{"formula": "PbHgTe2", "sg": "C2/m", "case": "-2.4% biaxial strain in the (010) plane, other dimensions held", "xc": "DFT-r2SCAN", "average nearest-neighbor distance [Å]": 2.976, "d_min(Te–first shell) [Å]": 2.922, "longest Te–neighbour distance in the first coordination sphere [Å]": 3.221}
{"formula": "Ag5SbTe4", "sg": "C2/m", "xc": "PET-MAD-S 1.6 (machine-learned potential)", "modulus of rigidity (Hill average) [GPa]": 12.69, "modulus of elasticity (Hill average) [GPa]": 34.56, "Voigt-Reuss-Hill Poisson ratio ν_VRH": 0.361, "longitudinal wave velocity of the polycrystalline aggregate [km s⁻¹]": 2.807, "transverse elastic wave velocity in the polycrystal [km s⁻¹]": 1.308, "Debye temperature Θ_D from the average sound velocity [K]": 147.6}
{"formula": "TaNbCo₄", "sg": "P3̄m1", "case": "P3̄m1 ordering, 62% unlike pairs", "xc": "HSE12s", "calculated electronic band gap [eV]": 0.00}
{"formula": "NbPdSi", "sg": "Pnma", "case": "uniaxially strained by -1% along [100]", "xc": "WC", "mean density of states in a window of roughly ±0.4 eV centred on E_F [states/eV per atom]": 0.579}
{"formula": "Zr₂N₂O", "sg": "Cmc2₁", "case": "lattice fixed to that of Ti₂N₂O", "xc": "DFT-PBEsol", "remark": "doubtful", "mean electronic dielectric constant ε_∞": 8.423, "directionally averaged long-wavelength refractive index": 2.902}
{"formula": "CuInTe2", "sg": "I-42d", "experiment": "band gap = 0.95 eV (chalcopyrite, 298 K)", "xc": "DFT-HSE06", "calculated electronic band gap [eV]": 0.97}
{"formula": "C4H12F4O2Te2Sn2", "sg": "P-1", "xc": "vdW-DF3-opt1", "conduction-band effective mass [m_0]": 0.93}
{"formula": "BaCaRh₂O₈", "sg": "C2", "xc": "DFT-r2SCAN", "largest single-site spin moment (m_max) [μB]": 0.581}
{"formula": "cobalt pernitride", "sg": "P2₁/c", "case": "lattice fixed to that of IrN₂", "xc": "DFT-HSE06", "largest single-site spin moment (m_max) [μB]": 2.071}
{"formula": "TiCu₂Pt", "sg": "P4/mmm", "xc": "r2SCAN-L", "remark": "doubtful: it includes the strain energy of another functional's geometry", "formation energy from the elements [eV atom⁻¹]": -0.28}
{"formula": "Hf₄C₂AsSe", "sg": "P6̄m2", "xc": "RPA@r2SCAN", "formation energy from the elements [eV atom⁻¹]": -1.16}
{"formula": "LiLaTe₂", "sg": "R3̄m", "xc": "sX-LDA", "volume per atom [Å³/atom]": 30.0}